Computed values

tetragonal divanadium pentoxide (P4mm); HSE06; formation energy per atom: -2.34 eV atom⁻¹; vs lab value: V2O5 (Pmmn): formation enthalpy -1559 kJ/mol (298 K)
monoclinic BGe₁₅Nb₃₁V (Cm); r²SCAN; formation energy per atom: -0.50 eV atom⁻¹
rhombohedral Sb₄Te (R3̄m); r2SCAN+D4; formation energy per atom: -0.01 eV atom⁻¹
LaUO4 (I41/amd); r²SCAN; formation energy per atom: -3.68 eV atom⁻¹
orthorhombic Al₄CrMo (F222), non-spin-polarized; r²SCAN; formation energy per atom: -0.06 eV atom⁻¹
Ba8Sr7Ca8GdTaMo7O48 (P1); r²SCAN; formation energy per atom: -2.98 eV atom⁻¹
Er6IrI10 (P-1); r2SCAN+rVV10; formation energy per atom: -1.45 eV atom⁻¹
trigonal HgMo₂Te₄ (P3̄m1); HSE06+D3; formation energy per atom: -0.28 eV atom⁻¹